[transition-state theory on rev-vdW-DF2//r2SCAN+rVV10 (no better than guessing on published processes)] TiN(111) with a monolayer of O occupying the next N sites and an H:O ratio of 1:3 in that layer, versus amorphous SiO2 with 4.1 OH per nm², initial uptake of Hf(NO3)4 with no inhibitor, precursor pressure at the surface 10 Pa (remark: this method missed its lab check on sticking probabilities; first steps on ideal surfaces, not a film's selectivity; one patch of a glass that a learned potential made; the slab has a lower form; this approach missed its lab check on selectivity; uptake on oxidised TiN is rough): log10(rate on oxidised TiN / rate on SiO2) at 250 °C = 0.6, log10(rate on oxidised TiN / rate on SiO2) at 350 °C = 0.5